Ca2YLuCo4Ge4 in #12 by PET-OMat-S (machine-learned potential) (remark: doubtful: the cell and its end members may not have kept one structure) -> enthalpy of mixing ΔH_mix from the P-3m1 end members CaYCo2Ge2 and CaLuCo2Ge2 10.15 meV atom⁻¹